First-principles data

InGaAsBi [R3m] was studied in PBEsol (remark: doubtful), where its C44 equals 20.38 GPa, its ν (Hill average) equals 0.308, its polycrystalline P-wave velocity equals 3.407 km s⁻¹, its polycrystalline transverse sound velocity equals 1.796 km s⁻¹ and its elastic Debye temperature θ<sub>D</sub> equals 192.8 K.
SnSi<sub>2</sub>Ge<sub>3</sub> [I-4m2] was studied in SevenNet-0 (machine-learned potential), where its C44 equals 18.44 GPa.
Ni<sub>2</sub>FeMn [I-4m2] was studied in PET-OMat-S (machine-learned potential) (remark: not the ground state), where its C44 equals 134.6 GPa.
Within r2SCAN+D3(BJ)-ATM, ordered Mg<sub>0.5</sub>Cd<sub>0.5</sub>S<sub>0.5</sub>Se<sub>0.5</sub> [P3m1] is found to have a C44 of 14.91 GPa, a ν (Hill average) of 0.361, a polycrystalline P-wave velocity of 4.406 km s⁻¹, a polycrystalline transverse sound velocity of 2.053 km s⁻¹ and an elastic Debye temperature θ<sub>D</sub> of 234.1 K.